r2SCAN on r2SCAN+rVV10 geometries gives 2H-WSe2 (P63/mmc) substitutionally doped with vanadium to 6.7×10²⁰ cm⁻³ (4.17% of the tungsten sites) (bulk layered crystal, periodic array of neutral dopants, at the undoped r2SCAN+rVV10 lattice, no spin-orbit coupling) (remark: not checked against measurements) a mean energy of the V d level in the conduction band (above the valence band edge) of 1.76 eV, a bottom of the V d level in the conduction band (above the valence band edge) of 1.32 eV, a top of the V d level in the conduction band (above the valence band edge) of 2.22 eV, a filling of the V d level in the conduction band of 0.0 % and a share on V of the V d level in the conduction band of 32 %.